Computed values

Task: estimate the PBEsol ΔSCF on r²SCAN+rVV10 geometries result for a Ru atom (bonded to 8 C) of intact adsorbed RuCpEt(CO)2 on pristine Ru(0001) (surface concentration Γ = 0.99 nm⁻²) (remark: its lab check passed, but had no case like this; at best metastable, as a reacted form is lower; less sure for a transition metal in a compound).
Answer: Ru 3d5/2 binding energy (referenced to the Fermi level, calibrated to one measured line) 280.54 eV and Ru 3d5/2 binding energy shift relative to the substrate peak 0.55 eV